At the r2SCAN+rVV10 level, MoCl5 adsorbed on a full inhibitor layer of trichloro(propyl)silane (bound by Si(nPr)Cl3 + H* → SiC3H7Cl2* + HCl; 2.7 per nm²), less one molecule per cell, on amorphous Al₂O₃ with 7.2 OH/nm² (slab cell with a surface area of 1.11 nm²) (remark: not checked against measurements; one patch of a glass that a learned potential made; the slab has a lower form) shows a molecular ΔE_ads (negative for binding) of -1.38 eV.
At the optB88-vdW//r2SCAN+rVV10 level, HfI4 adsorbed on a full inhibitor layer of trimethoxy(propyl)silane (bound by Si(nPr)(OMe)3 → SiC6H15O3* + ½ H2; 1.9 per nm²), less one molecule per cell, on clean Ru(0001) surface (slab cell with a surface area of 1.57 nm²) (remark: not checked against measurements) shows a molecular ΔE_ads (negative for binding) of -4.46 eV.
At the ωB97M-V//r2SCAN+rVV10 level, MoCl5 adsorbed on amorphous HfO₂ with 6.7 OH/nm² (slab cell with a surface area of 1.19 nm²) (remark: not checked against measurements; includes a rearrangement of the surface; one patch of a glass that a learned potential made) shows a molecular ΔE_ads (negative for binding) of -3.12 eV.
At the ωB97M-V//r2SCAN+rVV10 level, methanethiol adsorbed on amorphous SiO₂ with 4.1 OH/nm² (slab cell with a surface area of 1.45 nm²) (remark: not checked against measurements; one patch of a glass that a learned potential made; the slab has a lower form) shows a molecular ΔE_ads (negative for binding) of -0.65 eV.
According to optB88-vdW//r2SCAN+rVV10, HfCl4 adsorbed on a full inhibitor layer of hexafluoroacetylacetone (enol) (bound by Hhfac → C5HO2F6* + ½ H2; 2.7 per nm²), less one molecule per cell, on clean Cu(111) surface (slab cell with a surface area of 1.48 nm²) (remark: not checked against measurements) has a molecular ΔE_ads (negative for binding) of -0.85 eV.
According to HSE06-D3(BJ)//r2SCAN+rVV10, tricarbonyl(trimethylenemethane)ruthenium adsorbed on a full inhibitor layer of acetylacetone (enol) (bound by Hacac + OH* → C5H7O2* + H2O; 2.0 per nm²) on amorphous TiO₂ with 4.1 OH/nm² (slab cell with a surface area of 1.46 nm²) (remark: not checked against measurements; one patch of a glass that a learned potential made) has a molecular ΔE_ads (negative for binding) of -0.93 eV.
At the rev-vdW-DF2//r2SCAN+rVV10 level, MoCl5 adsorbed on a full inhibitor layer of 3-hexyne (bound by hexyne → C6H9* + ½ H2; 3.3 per nm²) on clean Mo(110) surface (slab cell with a surface area of 1.54 nm²) (remark: not checked against measurements; the adsorbed precursor is ionized, so this holds only at about one per cell) shows a molecular ΔE_ads (negative for binding) of -1.29 eV.
At the optB88-vdW//r2SCAN+rVV10 level, tricarbonyl(trimethylenemethane)ruthenium adsorbed on a full inhibitor layer of trimethoxy(propyl)silane (bound by Si(nPr)(OMe)3 → SiC5H13O2* + CH2O* + ½ H2; 2.0 per nm²), less one molecule per cell, on bare W(110) (1.48 nm² cell) (remark: not checked against measurements; the adsorbed molecule has taken so much charge that it has all but reacted; the reference layer relaxed to a lower form) shows a molecular ΔE_ads (negative for binding) of -3.86 eV.